LDA predicts that Sb substituting for Te in Sn2S3Te (P3m1) (1 in 4) has an electronic DOS in a window of about ±0.4 eV centered on the Fermi energy of 0.283 states/eV per atom.

HSE06 predicts that Sr substituting for Ba in Ba2Mg6In (C2/m) (1 in 8) has an electronic DOS in a window of about ±0.4 eV centered on the Fermi energy of 0.497 states/eV per atom.

PBEsol gives Au₅Nb (P2/m) an electronic DOS in a window of about ±0.4 eV centered on the Fermi energy of 0.779 states/eV per atom, a Hill shear modulus of 35.29 GPa, an isotropic Young's modulus in the Voigt–Reuss–Hill (VRH) scheme of 99.36 GPa, a Voigt-Reuss-Hill Poisson ratio ν_VRH of 0.408, a longitudinal wave velocity of the polycrystalline aggregate of 3.608 km s⁻¹ and a vt (polycrystal) of 1.424 km s⁻¹.

PBEsol gives TiNb₂Hf₂C₅ (R3̄m) an electronic DOS in a window of about ±0.4 eV centered on the Fermi energy of 0.257 states/eV per atom.

HSE06 gives a neutral Mo vacancy in Sc2MoCr (P4mm) (32-atom cell) an electronic DOS in a window of about ±0.4 eV centered on the Fermi energy of 0.626 states/eV per atom.

HSEsol predicts that BiAuCa (Cmc2₁) (remark: doubtful: the average over energy may be far from the value at the Fermi level itself, and can even change the other way) has an electronic DOS in a window of about ±0.4 eV centered on the Fermi energy of 0.112 states/eV per atom.

optB88-vdW gives a neutral N vacancy (site 2 of 3) in WMo4N5 (P-6m2) (40-atom cell) an electronic DOS in a window of about ±0.4 eV centered on the Fermi energy of 0.522 states/eV per atom.

r2SCAN+D3(BJ)-ATM gives Al₄Zr₈CN₃ (P3̄m1) an electronic DOS in a window of about ±0.4 eV centered on the Fermi energy of 0.357 states/eV per atom.

HSE06 predicts that PtPd9Bi2 (P4/mmm) has an electronic DOS in a window of about ±0.4 eV centered on the Fermi energy of 0.518 states/eV per atom.

r²SCAN predicts that a substitutional Fe impurity at the Co site in Co₃Ir₃MoW (P6̄m2) (1/9 substitution) has an electronic DOS in a window of about ±0.4 eV centered on the Fermi energy of 0.650 states/eV per atom, a spin polarization near EF of -16.08 %, a total magnetic moment per cell of 11.22 Bohr magnetons and a largest on-site spin moment of 2.416 Bohr magnetons.

PBEsol gives La4Ni3O8 (I4/mmm) an electronic DOS in a window of about ±0.4 eV centered on the Fermi energy of 0.305 states/eV per atom, a spin polarization near EF of -15.20 % and a largest on-site spin moment of 0.286 Bohr magnetons.

r²SCAN gives a substitutional Fe impurity at the Co site (12-fold site) in Co₉GdSi₂ (I4₁/amd) (1/18 substitution) an electronic DOS in a window of about ±0.4 eV centered on the Fermi energy of 0.920 states/eV per atom, a spin polarization near EF of -50.84 %, a total magnetic moment per cell of 38.01 Bohr magnetons and a largest on-site spin moment of 6.662 Bohr magnetons.

r²SCAN gives a neutral Co vacancy in Cu₂Pt₃Co (Pmm2) (36-atom host supercell) an electronic DOS in a window of about ±0.4 eV centered on the Fermi energy of 0.764 states/eV per atom, a spin polarization near EF of -21.77 %, a total magnetic moment per cell of 13.9 Bohr magnetons and a largest on-site spin moment of 2.180 Bohr magnetons.

AM05 predicts that a neutral O interstitial in VCr3 (P4/mmm) (32-atom cell) has an electronic DOS in a window of about ±0.4 eV centered on the Fermi energy of 0.688 states/eV per atom.

AM05 predicts that a neutral C interstitial in AlZn (P4/nmm) (32-atom host supercell) (remark: doubtful) has an electronic DOS in a window of about ±0.4 eV centered on the Fermi energy of 0.316 states/eV per atom.

r²SCAN gives SrLa3Rh8 (R3m) an electronic DOS in a window of about ±0.4 eV centered on the Fermi energy of 0.755 states/eV per atom.

rev-vdW-DF2 gives Al₃Ga₂Hf (P4̄m2) an electronic DOS in a window of about ±0.4 eV centered on the Fermi energy of 0.378 states/eV per atom.

OFR2 gives a substitutional Cd impurity at the Au site in Al₂AuZr₂ (C2/m) (1/6 substitution) an electronic DOS in a window of about ±0.4 eV centered on the Fermi energy of 0.604 states/eV per atom.

optB86b-vdW predicts that a neutral Pd-on-Si antisite in Pd4Ni2Ge2Si (Amm2) (36-atom cell) has an electronic DOS in a window of about ±0.4 eV centered on the Fermi energy of 0.456 states/eV per atom.

r2SCAN+D3(BJ)-ATM predicts that a neutral Zn vacancy (next to 12 Zn) in AgZn4 (I4/mmm) (25-atom cell) has an electronic DOS in a window of about ±0.4 eV centered on the Fermi energy of 0.252 states/eV per atom.

r²SCAN predicts that Pb substituting for Ta in Ta2WMo2Si3 (C2/c) (1 in 8) has an electronic DOS in a window of about ±0.4 eV centered on the Fermi energy of 0.505 states/eV per atom.

r²SCAN predicts that a neutral Al vacancy in Al₆Ti₇ (R3̄m) (52-atom host supercell) has an electronic DOS in a window of about ±0.4 eV centered on the Fermi energy of 0.801 states/eV per atom.

v2-sregTM predicts that GaPd₁₄Mn (P4/mmm) has an electronic DOS in a window of about ±0.4 eV centered on the Fermi energy of 1.140 states/eV per atom, a spin polarization near EF of -0.96 % and a largest on-site spin moment of 3.921 Bohr magnetons.

HSE06 gives BiSn₃Cu₄Ni₆ (Cm) an electronic DOS in a window of about ±0.4 eV centered on the Fermi energy of 0.325 states/eV per atom.